| Formula | Symmetry | Case | Method | Result |
|---|---|---|---|---|
| ordered Cd₀.₂₅Zn₀.₇₅Se | P4̄3m | Tl replacing Cd (Tl_Cd) | the study of a defect (r2SCAN, against HSE06's band edges, with one trapped carrier's self-interaction removed) | defect formation energy at mid-gap under the most favorable growth conditions 0.35 eV |
| beta-gallium oxide | C2/m | Li replacing Ga (Li_Ga) | the study of a defect (r2SCAN, against HSE06's band edges, with one trapped carrier's self-interaction removed) | defect formation energy at mid-gap under the most favorable growth conditions 3.24 eV |
| aluminum nitride | - | Pd replacing Al (Pd_Al) | the study of a defect (r2SCAN, against HSE06's band edges) | defect formation energy at mid-gap under the most favorable growth conditions 5.30 eV; defect luminescence band maximum 2.26 eV; classical capture barrier height in the configuration coordinate diagram 2.32 eV |
| gallium nitride | - | Mg replacing Ga (Mg_Ga) | the study of a defect (r2SCAN, against HSE06's band edges) | defect formation energy at mid-gap under the most favorable growth conditions 0.85 eV |
| Zr2ON2 | C2/m | Si on N's site | the study of a defect (r2SCAN, against HSE06's band edges) | defect formation energy at mid-gap under the most favorable growth conditions 4.07 eV; defect luminescence band maximum 2.05 eV; classical capture barrier height in the configuration coordinate diagram 2.95 eV |